monoclinic HfO2(-111) hydroxylated to 2.3 bridged and 2.3 terminal OH groups/nm², reacted HCl (split into Cl (on Hf) and H (on O)), θ = 0.76 nm⁻²
functional: r2SCAN on r2SCAN+rVV10 geometries
remark: other products may be lower
shift of the vacuum level by the adsorbate (relative to the adsorbate-free surface): 0.24 eV

hydroxylated (0001) slab of wurtzite ZnO (bridging OH: 5.6 nm⁻²), adsorbed product of the step O-H* + InMe3 → O-InMe2* + CH4, θ = 0.92 nm⁻²
functional: r2SCAN on r2SCAN+rVV10 geometries
remark: the slab has an unscreened polarization field; the product may have lower forms
shift of the vacuum level by the adsorbate (relative to the adsorbate-free surface): 1.02 eV

(101) surface of α-cristobalite SiO2 with a single-silanol density of 4.9 nm⁻², intact adsorbed H2O2, θ = 0.61 nm⁻²
functional: r2SCAN on r2SCAN+rVV10 geometries
shift of the vacuum level by the adsorbate (relative to the adsorbate-free surface): -0.37 eV

clean α-Al2O3(0001) surface, intact adsorbed MeOH, θ = 0.73 nm⁻²
functional: r2SCAN on r2SCAN+rVV10 geometries
shift of the vacuum level by the adsorbate (relative to the adsorbate-free surface): -0.54 eV

clean (-111)-oriented monoclinic ZrO2 surface, intact adsorbed acetic acid, θ = 0.75 nm⁻²
functional: r2SCAN on r2SCAN+rVV10 geometries
remark: at best metastable, as a reacted form is lower
shift of the vacuum level by the adsorbate (relative to the adsorbate-free surface): -0.24 eV

Si(100)-(2×1) with one OH and one H coadsorbed on each dimer in a non-alternating arrangement along the row, intact adsorbed Zr(NMe2)4, θ = 0.85 nm⁻²
functional: r2SCAN on r2SCAN+rVV10 geometries
remark: at best metastable, as a reacted form is lower
shift of the vacuum level by the adsorbate (relative to the adsorbate-free surface): -0.14 eV

bare a-InGaZnO4, intact adsorbed (3-dimethylaminopropyl)dimethylindium, θ = 0.86 nm⁻²
functional: r2SCAN on r2SCAN+rVV10 geometries
remark: one small patch, and a learned potential made the glass; partly dissociated, with a bond stretched by over 18%; at best metastable, as a reacted form is lower
shift of the vacuum level by the adsorbate (relative to the adsorbate-free surface): -2.02 eV

(0001)-oriented β-Si3N4 with surface concentrations of 6.0 × 10¹⁴ NH2/cm² and 6.0 × 10¹⁴ NH/cm², adsorbed product of the step N-H* + B2H6 → N-B2H5* + H2, θ = 0.67 nm⁻²
functional: r2SCAN on r2SCAN+rVV10 geometries
remark: the product may have lower forms
shift of the vacuum level by the adsorbate (relative to the adsorbate-free surface): 0.54 eV

bare MgO(100), adsorbed atomic O, coverage 0.71 per nm²
functional: r2SCAN on r2SCAN+rVV10 geometries
shift of the vacuum level by the adsorbate (relative to the adsorbate-free surface): 0.25 eV